Simulation summary

formula  space group  theory  result
Co(IO3)2  #4  r2SCAN shifted to the HSE06 gap  index of refraction along b at a wavelength of 589 nm 1.88; RI at 589 nm (vibration direction 35° from a) 2.10; principal refractive index at 589 nm (axis inclined 35° to c) 2.11
Cu13Al3  Amm2  r2SCAN  interband ε_2 at 0.5 eV 100; interband ε_2 at 0.75 eV 32; interband ε_2 at 1 eV 15; interband ε_2 at 1.25 eV 8.0; interband ε_2 at 1.5 eV 5.3; interband ε_2 at 2 eV 4.0